| formula | space group | system | functional | remark | result |
|---|---|---|---|---|---|
| barium hafnium titanium oxide BaHfTi₂O₇ | Imma | pressurized to 8 GPa | LDA | - | computed direct band gap 2.543 eV |
| SnPtS₂Se₂ | Pm | +2.4% [010] uniaxial strain | MACE-MPA-0+D3(BJ) (machine-learned potential) | - | E_strain 3.958 meV per atom; uniaxial stress (tension positive) 2.413 GPa |
| lithium titanium tungsten oxide LiTiWO₅ | Amm2 | [001] axis strained by +1.5%, remaining dimensions unchanged | GGA-PBEsol | - | E_strain 1.178 meV per atom; uniaxial stress (tension positive) 2.683 GPa |
| CaSrTi2O6 | P4/mmm | on the lattice of CaSrHf2O6 | GGA-PBEsol | doubtful | m_h* (harmonic average over directions) 1.266 m_e |
| rubidium lithium manganese fluoride Rb₂LiMnF₆ | Fm3̄m | keeping the K₂LiMnF₆ lattice | GGA-PBEsol | - | computed band-gap energy 0.00 eV |
| Hg2ZnTe3 | C2 | +2% biaxial strain in the (001) plane | GLLB-SC | - | average electron effective mass 0.31 m_e |
| VW3Ge2Si6 | Cm | - | GGA-PBE | - | density of states within about 0.4 eV of the Fermi energy 0.261 states/eV per atom |
| cubic strontium hafnate | Pm3̄m | - | GGA-PBEsol | doubtful | m_h* (harmonic average over directions) 1.209 m_e |
| GeBi2Te4 | - | sheet, +2% biaxial strain in its plane | r²SCAN | doubtful | ionisation energy 5.50 eV |
| LiAg3O2 | Pn-3m | - | r²SCAN+rVV10 | - | density of states within about 0.4 eV of the Fermi energy 0.482 states/eV per atom |
| Mg₂TiSiO₆ | Cm | - | GGA-PBEsol | - | Θ_D (elastic) 642.5 K |
| barium strontium zirconium oxide BaSr₂Zr₃O₉ | P4/mmm | - | r²SCAN | doubtful | m_h* (harmonic average over directions) 1.498 m_e |